DFT results

lithium thiogallate (LiGaS$_2$) (No. 38) | PET-MAD-S 1.6 (machine-learned potential) | frequency of the highest optical mode at Γ in the computed cell 401.4 1/cm
AgCrO2 (C2/m) | DFT (r2SCAN) | frequency of the highest optical mode at Γ in the computed cell 632.1 1/cm | maximum spin magnetic moment on a single atom 2.399 Bohr magnetons